Simulation summary

tetragonal Pt₂TaMg (P4/mmm, #123) by HSE06 hybrid DFT => average volume per atom 15.8 Å^3/atom